Simulation summary

diamond (C), Be_C–V_C complex, charge -3, spin 1/2, about Cs symmetry, nucleus: C with 4 C at 1.54 to 1.55 Å, 2.47 Å from the atom with the most spin, mean of 4 alike by DD-PBE0 on HSE06 geometries => isotropic ¹³C hyperfine coupling a 17.5 MHz, axial ¹³C hyperfine coupling b (A∥ = a + 2b) 2.46 MHz, net spin on the atom (in its Voronoi cell) 0.019 electrons